Ge-III / DFT-PBE / calculated widest gap near the Fermi level: 0.338 eV / calculated gap between filled and empty levels: 0.338 eV
NaNO3 (C2/c) / DFT (r2SCAN) / calculated widest gap near the Fermi level: 3.545 eV / calculated gap between filled and empty levels: 3.545 eV
SnGeO4 (Cmmm), neutral O vacancy (next to 2 Ge and 1 Sn), 24-atom cell / hybrid DFT (HSE06) / calculated widest gap near the Fermi level: 2.774 eV / calculated gap between filled and empty levels: 2.774 eV
hexagonal LaH₂F (#191) / DFT-PBEsol / calculated widest gap near the Fermi level: 2.297 eV / calculated gap between filled and empty levels: 2.297 eV